Calculated properties

[ωB97M-V/SMD//B3LYP-D4 with no outer waters] [Ru(C2O4)(H2O)4]⁺(aq), octahedral, doublet, ligand bound by 2 carboxyl O; ligand, in any protonation state: oxalate: min. WBI, Ru–O(ligand carboxyl) = 0.47, highest Ru–O(carboxyl) Wiberg bond order = 0.49, Ru–O_w Wiberg bond index (min) = 0.30, maximum Ru–OH₂ Wiberg bond index = 0.39
[ωB97M-V/SMD//B3LYP-D4 with no outer waters] aqueous [Ru(C2O4)2(H2O)2]⁻ ion, octahedral, doublet, ligand bound by 4 carboxyl O; ligand, in any protonation state: oxalate: min. WBI, Ru–O(ligand carboxyl) = 0.40, highest Ru–O(carboxyl) Wiberg bond order = 0.47, Ru–OH2 Wiberg bond index = 0.31